First-principles data

Within harmonic transition-state theory on rev-vdW-DF2, the reaction Rh(C2H4)2(Cp)* → Rh(cyclo[CCHCHCHCH])(C2H4)2* + H* on Rh(111) precovered with 5.1 O per nm² (1.57 nm² cell) (remark: this method missed its lab check on clean surfaces' barriers; may be too fast, as any rise to the separated fragments isn't counted) is found to have a log10 of the rate constant of the forward reaction in s⁻¹ at 200 °C of 9.3, a log10 of the rate constant of the forward reaction in s⁻¹ at 300 °C of 9.8 and a log10 of the rate constant of the forward reaction in s⁻¹ at 400 °C of 10.3. Within harmonic transition-state theory on r²SCAN+rVV10//rev-vdW-DF2, the reaction CH2CCH2* + O* → CH2CCH* + OH* on Ru(0001) (remark: the same calculation in rev-vdW-DF2 missed its lab check on barriers) is found to have a 200 °C forward rate constant per site at unit coverages, log10(k/s⁻¹) of -2.3, a 300 °C forward rate constant per site at unit coverages, log10(k/s⁻¹) of 0.4, a 400 °C forward rate constant per site at unit coverages, log10(k/s⁻¹) of 2.3 and a log10 of the reverse reaction rate per site in s⁻¹ at unit coverages and 300 °C of 1.9. BHOC(CH3)(CHC(CH3)(O))* → acac* + BH* on Ir(211) (acac: acetylacetonate) was studied in harmonic transition-state theory on rev-vdW-DF2 (remark: this method missed its lab check on barriers), where its log10 of the rate constant of the forward reaction in s⁻¹ at 200 °C equals 4.3, its log10 of the rate constant of the forward reaction in s⁻¹ at 300 °C equals 5.8, its log10 of the rate constant of the forward reaction in s⁻¹ at 400 °C equals 6.8 and its log10 of the reverse reaction rate per site in s⁻¹ at unit coverages and 300 °C equals 1.6. the reaction Mo((CH3)3CN)2(N(CH3)2)2* → Mo((CH3)3CN)(N(CH3)2)2* + (CH3)3CN* on Mo(110) precovered with 3.4 N(CH3)2 per nm² (supercell area of 1.75 nm²) was studied in harmonic transition-state theory on r²SCAN+rVV10//rev-vdW-DF2 (remark: the same calculation in rev-vdW-DF2 missed its lab check on clean surfaces' barriers; may be too fast, as any rise to the separated fragments isn't counted), where its log10 of the rate constant of the forward reaction in s⁻¹ at 200 °C equals -2.1, its log10 of the rate constant of the forward reaction in s⁻¹ at 300 °C equals -0.9, its log10 of the rate constant of the forward reaction in s⁻¹ at 400 °C equals -0.1 and its log10 of the reactive sticking probability at 300 °C, assuming no blocking by the layer equals -14.5.